- Im-3m Nb(100) on I4/mmm Hf3Te2(001): r²SCAN+rVV10 ideal work of separation 1.53 J/m^2, closest atomic contact across the interface 2.74 angstrom, work function difference (Nb minus Hf3Te2) -0.39 eV
- Cmcm NiB(110) on P6322 CaTa4O11(10-12): r²SCAN+rVV10 with HSE06 band edges (remark: this method failed a lab check: a barrier's change between two metals on one substrate) n-type barrier height 1.65 eV, p-type barrier height 3.30 eV